Mo1 N2 Ta1 (space group P-6m2) by PBE -> density of states within about 0.2 eV of the Fermi energy 0.468 states/eV per atom, ⟨vF⟩ 4.631 10⁵ m/s
Te4 Ti1 Zr1, two-dimensional structure, biaxial in-plane strain ε = +3% by WC (remark: doubtful) -> density of states within about 0.2 eV of the Fermi energy 0.298 states/eV per atom
Ge1 Ir1 Ru1 Si1 (space group P4mm), +1% isotropic strain within the (001) plane by LDA -> density of states within about 0.2 eV of the Fermi energy 0.553 states/eV per atom, ⟨vF⟩ 4.323 10⁵ m/s
Al1 Mg1 (space group R-3m), uniaxial strain ∥ [1-100]: -3% by r²SCAN -> density of states within about 0.2 eV of the Fermi energy 0.403 states/eV per atom, ⟨vF⟩ 11.94 10⁵ m/s, elastic strain energy 4.405 meV per atom, tension-positive uniaxial stress -2.662 GPa
Se2 Te2 Ti1 W1 (space group P3m1) by LDA -> density of states within about 0.2 eV of the Fermi energy 0.436 states/eV per atom
Mo1 Re1 S4, two-dimensional structure, biaxial in-plane strain ε = +1% by LDA (VWN) -> density of states within about 0.2 eV of the Fermi energy 0.588 states/eV per atom
Pt2 Se4 Te2 V1 (space group P-3m1), under 6 GPa by vdW-DF-cx -> density of states within about 0.2 eV of the Fermi energy 0.454 states/eV per atom, spin polarization near the Fermi level 67.76 %, maximum site-projected spin moment 1.679 μB
TiFeO3 (space group R3c), on the lattice of ScFeO3 by PBEsol -> density of states within about 0.2 eV of the Fermi energy 0.471 states/eV per atom